First-principles data

Within r²SCAN+rVV10, the Sr2ZnPAs(100) surface (space group P21/m) (t_film = 14.1 Å) is found to have a computed smallest direct gap of 0.809 eV.

The (100) surface of LaAu2Zn2 (space group I4/mmm) (6.1 Å film) was studied in DFT-r2SCAN, where its work function equals 3.6 eV.

Within BEEF-vdW, intermetallic La5Zn3 (space group P4/mmm) is found to have a density of states within about 0.4 eV of the Fermi level of 1.169 states/eV per atom.

A (100) slab of barium iron rhodium phosphide BaFeRhP2 (space group I-4m2) (t_film = 3.8 Å) was studied in DFT-HSE06 (remark: doubtful: it includes the strain energy of another functional's geometry), where its surface energy equals 0.7 J/m².

Within PET-MAD-S 1.6 (machine-learned potential), silicon substituting for aluminum in intermetallic Ti3ZnAl2 (space group P4/mmm) (on 1 of 18 sublattice sites) is found to have a substitution energy of -0.4 eV.

Neutral antisite gallium on the indium sublattice (next to 4 As) in In3GaAs3Sb (space group Amm2) (vs. pure elements, 32 atoms/cell) was studied in DFT (LDA) (remark: doubtful: it includes the strain energy of another functional's geometry), where its formation energy equals 0.2 eV.

Within DFT-r2SCAN, the (110) surface of NbV4Mn5 (space group P4/mmm) (8.1 Å film) (remark: doubtful) is found to have a surface energy of 2.0 J/m².

CdHg2Te3 (space group Pmm2) was studied in BEEF-vdW, where its formation energy equals -0.2 eV per atom.

Within DFT-r2SCAN, K substituting for Sr in layered perovskite Sr2RuO4 (space group I4/mmm) (1 in 10) is found to have a lattice constant a of 3.838 Å, a lattice constant c of 12.87 Å, a mean distance from the doped site to its 9 nearest neighbours of 2.759 Å and a change in volume per atom of -0.111 %.

Within DFT-r2SCAN, Cd2Hg2SeTe2S (space group Cm) is found to have an energy of mixing from Cd2Hg2SeTe3 and Cd2Hg2SeS3 in the P3m1 structure of 6.658 meV/atom.

Within DFT (LDA), a neutral missing scandium atom in scandium zirconium nitride ScZr3N (space group Pm-3m) (35-atom simulation cell) is found to have a density of states within about 0.4 eV of the Fermi level of 0.907 states/eV per atom.

A 2D form of alpha-stannous oxide (2L) was studied in DFT (LDA), where its electron affinity equals 4.0 eV. In experiments on SnO (P4/nmm), the electron affinity is 3.8 eV (printed film about 4 nm thick, UPS).

Within DFT-r2SCAN, Cu substituting for Mg in karrooite (MgTi2O5) (space group Cmcm) (1 in 6) is found to have a substitution energy of 5.2 eV.

Within DFT-r2SCAN, calcium ruthenium trioxide (space group P6322) is found to have a lattice constant a of 5.480 Å and a lattice constant c of 5.110 Å.

A neutral Bi vacancy in a sheet of NiBi2F8 (33-atom cell) was studied in DFT-PBEsol (remark: doubtful), where its ionization energy equals 7.7 eV.

Within MS0, Pb substituting for P in a sheet of LiAlP2S6 (1 in 8) (remark: doubtful: it includes the strain energy of another functional's geometry) is found to have a substitution energy of 3.4 eV.

intermetallic MoRh2Zn (space group P4/mmm) was studied in DFT-PBEsol, where its density of states within about 0.4 eV of the Fermi level equals 0.610 states/eV per atom.

Within DFT-HSE06, the (110) surface of W8Mo (space group I4/mmm) (20.0 Å film) is found to have a density of states within about 0.2 eV of the Fermi level of 0.431 states/eV per atom.

Within DFT-PBEsol, the (10-10) surface of Cr3Fe3GeAs2 (space group P-62m) (10.2 Å film) is found to have a work function of 4.3 eV.

Within DFT-r2SCAN, the aluminum gallium oxide AlGaO3 (space group P61) is found to have a density of 3.767 g/cm³, a mean distance to the nearest neighbour of 1.810 Å, a lattice constant a of 5.622 Å, a lattice constant c of 13.98 Å and a mean distance from Al to its 5 nearest neighbours of 1.849 Å.

Within DFT-r2SCAN, a neutral Cd-on-Mg antisite in Mg2Cd2S3Te (space group Cmmm) (32-atom cell) is found to have a mean outward shift of the defect site's first shell of neighbours of 0.055 Å and a largest shift of a host atom of 0.071 Å.

Within MACE-MPA-0 (machine-learned potential), the barium iridium palladium oxide BaIrPdO6 (space group P312) is found to have a lowest optical phonon at the zone centre (negative if imaginary) of 82.08 cm⁻¹.

A neutral missing rubidium atom (16-fold site) in rubidium nickel arsenide Rb2NiAs2 (space group Cmcm) (30-atom simulation cell) was studied in r²SCAN0 (remark: doubtful), where its computed widest gap near the Fermi level equals 2.115 eV.

Au substituting for Co in hexagonal MnCoGe (space group P63/mmc) (1 in 12) was studied in r²SCAN+rVV10 (remark: doubtful: it includes the strain energy of another functional's geometry), where its substitution energy equals 0.9 eV.